r2SCAN+rVV10 predicts that a B atom (bonded to 4 H and B; 1.9 Å above the adsorbate-free surface's top heavy atom) of intact adsorbed B2H6 on p(2×1)-O/Mo(110) (0.5 ML, threefold hollow) (surface concentration Γ = 0.89 nm⁻²) (remark: at best metastable, as a reacted form is lower) has a shortest bond length B-H of 1.18 Å, a longest bond length B-H of 1.31 Å and a bond length B-B of 1.73 Å.
r2SCAN+rVV10 gives a B atom (in B2H6; bonded to 4 H) of reacted B2H6 (rearranged) on a-Si3N4 with 4.3 NH2/nm² and 4.3 NH/nm² (surface concentration Γ = 0.86 nm⁻²) (remark: one small patch, and a learned potential made the glass; the surface is metastable, as it has a lower form; other products may be lower) a shortest bond length B-H of 1.20 Å, a longest bond length B-H of 1.32 Å and a height above the adsorbate-free surface's top heavy atom of 1.1 Å.
r2SCAN+rVV10 predicts that a B atom (bonded to 4 H and B, and to Ru of the surface) of intact adsorbed B2H6 on Ru(0001), with a quarter layer of O in hcp hollows (2×2) (coverage 0.99 per nm²) (remark: at best metastable, as a reacted form is lower) has a shortest bond length B-H of 1.18 Å, a longest bond length B-H of 1.33 Å, a bond length B-B of 1.74 Å, a bond length B-Ru (to the surface) of 2.60 Å and a height above the adsorbate-free surface's top heavy atom of 1.4 Å.
r2SCAN+rVV10 predicts that a B atom (in B2H5; bonded to 3 H and B, and to Ni and Al of the surface) of reacted B2H6 (split into B2H5 (on Al and Ni) and H (on Ni)) on clean NiAl(110) surface (surface concentration Γ = 1.08 nm⁻²) (remark: other products may be lower) has a shortest bond length B-H of 1.20 Å, a longest bond length B-H of 1.35 Å, a bond length B-B of 1.79 Å, a bond length B-Ni (to the surface) of 2.09 Å, a bond length B-Al (to the surface) of 2.32 Å and a height above the adsorbate-free surface's top heavy atom of 1.8 Å.
r2SCAN+rVV10 predicts that a B atom (in B2H6; bonded to 4 H) of reacted B2H6 (rearranged) on bare Si(100) p(2×2) surface with tilted dimers (surface concentration Γ = 0.85 nm⁻²) (remark: other products may be lower) has a shortest bond length B-H of 1.19 Å, a longest bond length B-H of 1.33 Å and a height above the adsorbate-free surface's top heavy atom of 2.0 Å.